DFT results

At the transition-state theory on ωB97M-V//r2SCAN+rVV10 level, the reaction [C4H7O2]* + Mo(CO)6 → [C4H7O2]Mo(CO)5* + CO at a full inhibitor layer of butanoic acid (bound by nPrCOOH + OH* → C4H7O2* + H2O; 3.4 per nm²) on amorphous SiO₂ with 4.1×10¹⁴ OH/cm² (1.45 nm² cell, gas at 10 Pa) (remark: not checked against measurements; an unconfirmed saddle; one patch of a glass that a learned potential made; the slab has a lower form; with estimated vibrations) shows a Arrhenius activation energy of the reaction from the adsorbed state (250 °C) of 0.90 eV, a log10 of the rate constant of the reaction from the adsorbed state in s⁻¹ (250 °C) of 4.1, a log10 of the reverse rate constant in s⁻¹ (250 °C) of 10.6 and a log10 of the reaction probability per collision (250 °C) of -7.7. At the LAK ΔSCF on r2SCAN geometries level, an O atom (neighbours In at 2.04 Å (which has 5 O), In at 2.04 Å (5 O), In at 2.13 Å (6 O); 2.35 Å from the defect) at an O vacancy (charge +2; the missing O was bonded to 3 In and 1 Zn; nearest metals In at 2.3 Å, In at 2.7 Å, Zn at 2.7 Å, In at 2.8 Å and In at 3.4 Å) in amorphous 5:1:3 indium-gallium-zinc oxide (remark: not checked against measurements; a learned potential made the glass; includes a lasting rearrangement of the glass; without the cell's charged background, about 0.2 eV higher per unit of positive charge) shows a core-level O 1s binding-energy shift (relative to its element's mean in the defect-free film) of -0.48 eV. According to B2GP-PLYP-D3(BJ)//ωB97X-D3(BJ), the unimolecular decomposition of MoOCl₃(g) to MoCl₃(g) and O(g) (remark: not checked against measurements) has a bond dissociation energy at 0 K of 6.34 eV. According to r2SCAN+rVV10, the reaction Si2H6(g) → Si2H5* + H* (dissociative adsorption) at the two atoms of one dimer (bare Si and bare Si) on clean Si(001)-(2×1) with one Sn atom in the nearest equivalent top-layer site not bonded to the reaction site (2.36 nm² cell) (remark: not checked against measurements) has an adsorption energy before reaction (negative if bound) of -0.63 eV and a reaction energy (from the separated reactants to the product) of -2.48 eV. According to rev-vdW-DF2//r2SCAN+rVV10, the etch step *Re + *Br → ReBr(g) (the Re is an adatom, and takes Br from the terrace) on Re(0001) with its terrace covered by 1.0 Br per nm² (1.05 nm² cell) (remark: not checked against measurements; the open-shell product is less sure) has an overall barrier (largest rise from any state to a later one, desorption included) of 7.18 eV. According to r²SCAN, a Zn atom (bonded to 4 O at 1.95 to 2.03 Å) in amorphous 2:1:1 indium-gallium-zinc oxide (defect-free, quenched sample 1) (remark: such values missed their lab check; a learned potential made the glass) has a quadrupole coupling C_Q of ⁶⁷Zn of -20.1 MHz and a field-gradient asymmetry η of 0.38. At the scalar-relativistic r2SCAN level, the Mo–Mo pair (neutral atoms, isolated) (lowest electronic state found, relative to the separate atoms) (remark: not checked against measurements) shows an interaction energy (0.3 Å apart) of 10531.0 eV, an interaction energy (0.35 Å apart) of 7160.9 eV, an interaction energy (0.4 Å apart) of 5082.5 eV, an interaction energy (0.45 Å apart) of 3563.2 eV, an interaction energy (0.5 Å apart) of 2564.8 eV and an interaction energy (0.6 Å apart) of 1442.5 eV. According to RPBE on r2SCAN geometries, diffusion of interstitial Na in TiAlN₂ (I4₁/amd, #141) (an ordered alloy) (remark: not checked against measurements; a lower, disordered structure isn't counted) has a migration barrier (along [001]) of 1.27 eV, a migration barrier (in all three dimensions) of 1.27 eV, a solution energy at the highest saddle (against bulk Na) of 10.26 eV, an energy of the true interstitial above the lowest form, where it takes a host atom's site of 1.11 eV and a migration barrier as a true interstitial, never resting on a host atom's site of 0.16 eV. At the DD-PBE0 on HSE06 geometries level, the P-P pair (PSi–PSi) in β-Si₃N₄ (P6₃/m, #176) (charge -1, spin 1/2, about C1 symmetry, nucleus: Si with 4 N at 1.73 to 1.75 Å, 2.88 Å from the atom with the most spin) (remark: this charge is never the stable one) shows a net spin on the atom (in its Voronoi cell) of 0.016 electrons. At the LAK + Landauer transport level, Ta at the (114)[11̄0] Σ9 STGB of bcc Mo (substituting for Mo, 4.75 solute atoms per nm²) (remark: the same calculation in r2SCAN missed its lab check on pure metals' clean boundaries; may not be converged) shows a specific resistance added to the clean boundary's of -0.060 fΩ m², a specific resistance of 0.899 fΩ m², a mean electron reflection probability of 51.6 % and a Landauer conductance per area of 0.5736 ×10¹⁵ S/m². At the vdW-DF2 level, EtNH2 adsorbed on Ir(111), with a quarter layer of O in fcc hollows (2×2) (coverage 0.98 per nm², intact) shows a shortest bond from adsorbate N to surface Ir of 2.25 Å. At the HSE06 level, HfO₂ in the polar orthorhombic Pca2_1 structure with Gd replacing 6.25% and Sc replacing 6.25% of the cations, charge-balanced by vacancies on 3.12% of the O sites (stress-free, one quasi-random Hf28Gd2Sc2O62 cell) (remark: not checked against measurements) shows a mean optical permittivity of 4.33. According to transition-state theory on rev-vdW-DF2//r2SCAN+rVV10, the reaction [C4H9S]* + MoCl5 → Cl* + [C4H9S]MoCl4 at a full inhibitor layer of butanethiol (bound by BuSH + OH* → C4H9S* + H2O; 3.0 per nm²), less one molecule per cell, on hydroxylated m-ZrO₂(1̄11) with 4.5 bridging OH/nm² (1.33 nm² cell, gas at 10 Pa) (remark: not checked against measurements; in the adsorbed product the ligand only bridges to the surface; no saddle was found; the products lie above the transition state; with estimated vibrations) has a log10 of the net rate per site in s⁻¹, ignoring competing reactions (250 °C) of 3.9, a log10 of the net rate per site in s⁻¹, ignoring competing reactions (400 °C) of 4.1 and a log10 of the net rate per site in s⁻¹, ignoring competing reactions (550 °C) of 4.0. According to r2SCAN+rVV10//rev-vdW-DF2, the reaction IrCp(CO)2* → Ir(cyclo[CCHCHCHCH])(CO)2* + H* on Si-terminated IrSi(011) (axes b < a < c) (remark: the same calculation in rev-vdW-DF2 missed its lab check) has an activation barrier from the adsorbed reactant of 1.05 eV and an energy of the transition state relative to the gas-phase reactant of -1.69 eV. At the r2SCAN+rVV10//rev-vdW-DF2 level, the CH₃C(C)C(CH)O adsorbate on Ru(0001) (remark: the same calculation in rev-vdW-DF2 missed its lab check) shows a formation energy (against CH4(g), H2O(g) and H2(g)) of 5.02 eV. According to ωB97X-D3(BJ), gaseous MoCl4(NMe2)⁺ (singlet, cation of: tetrachloro(dimethylamido)molybdenum) has a shortest Mo-Cl distance (center to ligand) of 2.198 Å, a longest Mo-Cl distance (center to ligand) of 2.267 Å, a Mo-N distance of 1.812 Å, a smallest Cl-Mo-Cl angle of 88 degrees, a largest Cl-Mo-Cl angle of 175 degrees and a smallest Cl-Mo-N angle of 93 degrees. According to r2SCAN+rVV10, AlCl3 adsorbed on fluorinated monoclinic HfO2(001), with 7.6 bridging F per nm² (coverage 0.95 per nm², intact) (remark: one of several forms of this termination; the surface is metastable, as it has a lower form) has a shortest bond from adsorbate Cl to surface Hf of 2.75 Å, a shortest bond from adsorbate Al to surface O of 1.77 Å and a largest change in Al-Cl bond length on adsorption of 0.160 Å. At the r2SCAN on r2SCAN+rVV10 geometries level, an N atom (bonded to 2 C and Zr) of intact adsorbed Zr(NMe2)4 on pristine Rh(111) (coverage 1.01 per nm²) (remark: the hole is probably overscreened in this small cell; a charge-transfer final state, so the main line may lie higher) shows a Bader charge of N (with the core hole, counting its charge) of -1.19 e and an adsorbate's gain of Bader electrons with the core hole (which overstates the charge transfer) of 0.73. At the RPBE level, the Cl_W substitutional defect at the (114) symmetric [11̄0]-tilt grain boundary in C11b WSi₂ (one solute atom per 0.82 nm²) (remark: not checked against measurements; the solute relaxes over 1 Å off that site) shows a segregation energy from a substitutional site in bulk WSi2 (negative if bound) (most stable site) of -2.04 eV. At the ωB97M-V without VV10//ωB97X-D3(BJ) level, gaseous CoH(CO)3 (name: tricarbonylhydridocobalt) (remark: not checked against measurements) shows a mean static electronic polarizability of 11.4 Å³. At the RPBE on r2SCAN+rVV10 geometries level, single Mo atom on free-standing ML 1T-ZrS₂ with a top-bottom S vacancy pair at the shortest possible separation (remark: the same calculation in r2SCAN+rVV10 missed its lab check; includes a lasting relaxation of the sheet; the empty opening is metastable) shows a binding energy (at its deepest site, against the free atom, positive if bound) of 3.68 eV and an energy relative to an adatom on the pristine sheet (at its deepest site) of -0.05 eV. At the transition-state theory on RPBE with r2SCAN+rVV10's prefactor level, a single Mo adatom on Cu(111) with 0.25 ML Ni substituted into the top layer (remark: not checked against measurements; the added element's arrangement is assumed) shows a rate per path of hopping in the easiest direction (25 °C) of 110000 s⁻¹, a rate per path of hopping in the easiest direction (100 °C) of 3e+06 s⁻¹, a rate per path of hopping in the easiest direction (250 °C) of 1.2e+08 s⁻¹ and a rate per path of hopping in the easiest direction (400 °C) of 9.6e+08 s⁻¹. According to PBE0-D3(BJ)//ωB97X-D3(BJ), the gas-phase ion-pair formation e⁻ + SnEtCl2 → SnCl2⁻ + C2H5⁺ + e⁻ (remark: not checked against measurements) has a thermochemical threshold energy at 0 K of 7.43 eV. At the HSE06-D3(BJ)//r2SCAN+rVV10 level, the reaction Si-H* + B2H6 → Si-B2H5* + H2 on Si(110), with one H on each top Si atom (1.25 nm² cell) (remark: not checked against measurements; the gaseous product is hardly bound there) shows a reaction energy (from the separated reactants to the adsorbed products) of 0.99 eV.